First-principles data

compound & space group & case & functional & remark & height of the highest saddle point above the substitutional configuration of the diffusing atom [eV] \\
\hline
tantalum metal & No. 229 & interstitial Ru (Ru$_\text{i}$) diffusion & PBEsol on r2SCAN geometries & the same calculation in r2SCAN missed its lab check; a lower path may be missing & 4.74 \\